Simulation summary

Task: estimate the r2SCAN result for palladium on the molybdenum site in γ-molybdenum monocarbide (1 of 18 replaced).
Answer: substitution energy 3.46 eV

Task: estimate the r2SCAN+SOC result for CsTlTe in P3m1, No. 156.
Answer: volume 45.8 Å³/atom